Computed values

DD-r²SCAN predicts that Ni on Si's site in 4H-SiC in P63mc (in its lowest form at each charge) (remark: not checked against measurements) has a relaxation volume ΔV_rel of the 0 charge state of 1.9 Å3, a slope of the defect formation energy versus biaxial strain in the (001) plane (tensile positive) for charge state 0 of -17 meV/%, a dE_f/dε for uniaxial stress ∥ [100] (ε > 0 in tension, q = 0, min. over orientations) of -50 meV/% and a strain derivative of the defect formation energy for uniaxial stress along [100] (tensile strain positive), charge state 0, maximum over defect orientations of 15 meV/%.